First-principles data

Calculations on the S_O substitutional defect near the interface of amorphous HfO2 on 1L MoS2 (0.9 Å from interface 2 in a-HfO2, coordinated by 3 Hf) with HSE06+D3(BJ) (remark: one site in one model; a nearby site is lower; a lower state of another sort isn't counted; includes a wider rearrangement of the stack; not converged with the cell's size; an unsure charge correction; this method missed its lab check) yield an ε(+6/+2) − E_VBM (monolayer MoS2) of 1.48 eV, a (+6/+2) defect level below EC of 1L MoS2 of 0.64 eV, a Fermi level above the amorphous HfO2 VBM at which charge states +6 and +2 have equal formation energy of 2.39 eV and a depth of the (+6/+2) defect level below the conduction band edge of amorphous HfO2 of 3.17 eV.
Calculations on Ge-substituted cubic BN (F-43m) ([Ge] = 2.7×10²¹ cm⁻³, 3.12% of N sites) (neutral impurities periodically arranged on sites of 3m symmetry, undoped crystal's r2SCAN cell dimensions, no spin-orbit interaction) with TASK on r2SCAN geometries (remark: not checked against measurements; another form is close in energy, and other methods may prefer it) yield a total magnetic moment per dopant of 1 μ_B, a local magnetic moment of Ge of 0.31 μ_B and a spin moment on the atoms adjacent to Ge of 0.27 μ_B.
With LAK on r2SCAN geometries, we obtain for iodine-doped In2O3 (Ia-3) with [I_O] = 1.9×10²¹ cm⁻³ (4.17% of that sublattice) (periodic charge-neutral doping, pristine r2SCAN lattice constants, SOC not included) (remark: the same calculation in HSE06 missed its lab check) a calculated bandgap shift upon doping, measured between the host-like band edges of 0.164 eV.
Calculations on the ligand transfer F* + Al(CH3)3 → CH3* + AlF(CH3)2, which hands CH3 to a top La atom (originally bonded to 9 F; already with 1 CH3 in place of as many F) on LaF3(0001) slab (simulation cell with a 1.33 nm² cross-section parallel to the surface) with r2SCAN+rVV10 (remark: not checked against measurements) yield an adsorption energy before reaction (negative if bound) of -1.54 eV and a reaction energy to the adsorbed products, referenced to the separated reactants, excluding desorption of -0.26 eV.
With r2SCAN+rVV10, we obtain for a surface Al atom (bonded to F and 3 N; 1.7 Å below the adsorbate-free surface's top heavy atom; one of 3 alike) beside intact adsorbed ZnEt2 on AlN(0001), with three F for every four top Al atoms (coverage 1.00 per nm²) (remark: the slab has an unscreened polarization field; at best metastable, as a reacted form is lower; a bond of the surface opens) a r(Al-F) of 1.66 angstrom, a shortest Al–N bond length of 1.89 angstrom and a longest Al–N bond of 1.92 angstrom.
Calculations on the reaction Cl* + H* → HCl (ligand's removal by adsorbed hydrogen; following HCl → Cl* + H*) on bare Pt(111) (1.07 nm² cell) with r2SCAN+rVV10 (remark: its electronic state is in doubt) yield a Bader charge of the reacting Cl atom at the transition state of -0.28 e and a Bader charge of the reacting H atom at the transition state of 0.32 e.
Calculations on a zero-bias MIM junction of FE ZrO2(001) (Pca2_1) with W(110) on both sides (8 cation planes thick, bcc W strained to fit the film, abrupt single-domain model, polarization counted from cubic fluorite, with 1/2 O removed for each outermost cation at its top interface, polarized toward the top interface) with HSE06 band edges on the r2SCAN+rVV10 line-up (remark: this method missed its lab check) yield an n-type Schottky barrier with polarisation pointing away from the interface of 1.94 eV, an electron Schottky barrier height with polarization pointing toward the interface of 1.75 eV, a hole SBH at the interface on the tail side of the polarization vector of 3.62 eV and a p-type Schottky barrier with polarisation pointing towards the interface of 3.81 eV.
With optB88-vdW//rev-vdW-DF2, we obtain for NiCp(NO) adsorbed on Ni-terminated δ-Ni2Si(100) (axes b < a < c) precovered with 15.3 Si per nm² (1.05 nm² of surface per periodic cell) (remark: the same calculation in rev-vdW-DF2 missed its lab check on clean surfaces) an E_ads (negative if bound) of -2.74 eV.
With DFT (r2SCAN), we obtain for Mg on Ga's site next to O on As's site in zinc-blende GaAs (F-43m) (charge -2, Cs symmetry, local vibrational mode: the 3rd highest of 3) a harm. freq. of 315 cm-1, a harmonic frequency calculated in the 64-atom host supercell with one k-point of 314 cm-1, an ω_harm (¹⁶O→¹⁸O at defect O) of 314 cm-1 and a harmonic vibrational wavenumber after ²⁴Mg → ²⁶Mg substitution of the defect Mg atom of 310 cm-1.
With r2SCAN+rVV10, we obtain for the etch step (*O)2SiF2 + HF(g) → (*O)SiF3 + *OH (HF breaking the Si-O back bond; once the site has reacted with 1 HF) on α-quartz SiO2(10-10) with 7.6 vicinal silanols per nm² (1.31 nm² cell) a length of the newly formed Si–F bond in the product of 1.59 angstrom and a length of the newly formed O–H bond in the product of 0.98 angstrom.
Calculations on one Ar atom in non-crystalline SiOₓ of composition x = 1.5 (Si44O66 cell) with r2SCAN+rVV10 (remark: not checked against measurements; the glass is a bond-switching model; in some cells the top is approximate, as no saddle converged) yield a median permeation barrier over 5 cells (highest point on the lowest-barrier path through the glass, relative to the free gas) of 1.26 eV, a permeation activation energy EP including zero-point energy (highest point of the easiest path across the glass, gas-phase reference, 5-cell median) of 1.29 eV, a migration barrier from the lowest-energy site to the highest saddle point on the most favorable path through the glass, median across 5 simulation cells of 1.52 eV and a zero-point-corrected migration barrier (maximum along the most favorable pathway through the glass, referenced to the deepest site, median of 5 simulation cells) of 1.53 eV.
Calculations on the (N_O + Ti_Zr) complex in baddeleyite (zirconia) (charge +2, spin 1/2, on the O site with 3 Zr at a mean 2.09 Å, about C1 symmetry, nucleus: Zr with 7 O at 2.07 to 2.28 Å, 3.12 Å from the atom with the most spin) with hybrid DFT (HSE06) yield a site spin magnetisation (Voronoi-cell integration) of 0.007 electrons, an integrated s spin density inside the atomic PAW sphere of 0.002 electrons, a Np↑ − Np↓ in the atom's PAW sphere of 0.001 electrons and a d-orbital spin population in the atom's PAW sphere of 0.004 electrons.
Calculations on the homogeneous gas reaction Ga(C2H5)3 + CF3 → Ga(CH3CH)(C2H5)2 + CHF3 (abstraction route) with PW6B95-D3(BJ)//ωB97X-D3(BJ) yield a ΔH of reaction at 298 K of -48.8 kJ mol⁻¹.
Calculations on the reaction Co(iPr-dad)2* → Co(CH3CH(CH3)NCHCNCH(CH3)CH3)(iPr-dad)* + H* on Co/Si-terminated CoSi(100) precovered with 5.1 Cl per nm² (1.56 nm² cell, iPr-dad: 1,4-diisopropyl-1,4-diazabutadiene) with harmonic transition-state theory on rev-vdW-DF2 (remark: this method missed its lab check on clean surfaces' barriers; the barrier may be far too high, as the path may not begin at the reactant's lowest pose; any barrier to entering the layer is left out; may be too fast, as any rise to the separated fragments isn't counted) yield a decadic logarithm of the reactive sticking coefficient at 300 °C in the absence of blocking by the layer of -0.1.
Calculations on an N vacancy near the interface of pseudomorphic Al0.5Ga0.5N on GaN(0001) (1.0 Å into the Al0.5Ga0.5N from interface 1, the Ga face, (0001), of GaN against Al0.5Ga0.5N, total charge +2, reaction: H in the N vacancy → the vacancy + H on a nearby anion) with hybrid DFT (HSE06) (remark: one path at one site in one model; the products have a lower arrangement; not checked against measurements) yield a back-reaction barrier, Eb,rev of 0.84 eV and an EFS − EIS of 1.51 eV.
With DFT (r2SCAN), we obtain for ruthenium (Fm-3m) (stretched along [211], otherwise unconstrained) (remark: past the first instability in r2SCAN) a transverse strain ε⊥ orthogonal to [01-1] and the load under an applied tensile strain of 20% of -3.9 %, a transverse strain ε⊥ orthogonal to [01-1] and the load under an applied tensile strain of 21.2% of -4.4 % and a transverse strain ε⊥ orthogonal to [01-1] and the load under an applied tensile strain of 22.5% of -5.1 %.
Calculations on Pb_Sb in rhombohedral antimony telluride (R-3m) with HSE06 + a hydrogenic model with r2SCAN's band mass (remark: an unsure finite-size correction; spin-orbit coupling matters here, and is left out; this method missed its lab check) yield a trap level Et − Ev (-/0) of 0.00 eV and a trap depth Ec − Et (-/0) of 0.47 eV.
With transition-state theory on r2SCAN+rVV10, we obtain for the reaction Te-O + NH3 → Te-NH2 + H-O of one molecule with one Te-O bond in amorphous TeO2 (at one 2.03 Å bond picked as typical, with the attacked Te bonded to 4 O, and the leaving O to 2 Te at an angle of 123° to the bond) (remark: not checked against measurements; a learned potential made the glass; other bonds change too; the attacked bond doesn't fully break; no tunnelling or back reaction) a common logarithm of the rate per bond in s⁻¹ at sorption equilibrium with 1 bar of gas at 400 °C of -11.8 and a common logarithm of the rate per bond in s⁻¹ at sorption equilibrium with 1 bar of gas at 900 °C of -4.6.
Calculations on the gas-phase dissociation Si(OMe)3(Me-amd) → Si(OMe)3 + Me-amd (Me-amd: N,N'-dimethylacetamidinato) with B2GP-PLYP-D3(BJ)//ωB97X-D3(BJ) (remark: not checked against measurements) yield a bond dissociation energy D_0 of 4.50 eV.
Calculations on polar Pca2₁ ZrO2 with cation-site fractions of 3.12% Ca and 3.12% W (mechanically free, single Zr30CaWO64 SQS, monodomain, long axis as 1, polarization as 3, sign of P taken from the fluorite reference) with DFT (r2SCAN) (remark: not checked against measurements) yield a C44 of 82 GPa, a C55 of 76 GPa and a C66 of 114 GPa.
With HSE06 on r2SCAN geometries, we obtain for an O atom (bonded to 1 In and 3 Zn; 3.11 Å from the defect) at an O vacancy (charge +2; the missing O was bonded to 2 In and 2 Zn; nearest metals In at 2.2 Å, Zn at 2.5 Å, Zn at 2.5 Å, Zn at 2.9 Å and Zn at 3.2 Å) in amorphous In-Ga-Zn oxide (In:Ga:Zn = 5:1:6) (remark: such values missed their lab check; a learned potential made the glass; includes a lasting rearrangement of the glass; the sign means little, as η is near 1) a nuclear quadrupole coupling constant C_Q of ¹⁷O of -1.91 MHz.
Calculations on CHOH adsorbed on the (110) face of molybdenum with an existing adlayer of 2.3 EtCp/nm² (1.75 nm² of surface per periodic cell) with RPBE//rev-vdW-DF2 (remark: the same calculation in rev-vdW-DF2 missed its lab check on clean surfaces) yield an energy of formation from CH4(g), H2O(g) and H2(g) of 2.36 eV.
With RPBE, we obtain for a single Si atom adsorbed on Fe(100) an adatom–surface-atom exchange energy of 0.190 eV.
With optB88-vdW//rev-vdW-DF2, we obtain for CHCC(O)CHCHCC(a) → CHCCCHCHCC(a) + O(a) on the Rh(100) facet (remark: not checked against measurements) an energy of reaction with all species adsorbed separately of -0.12 eV.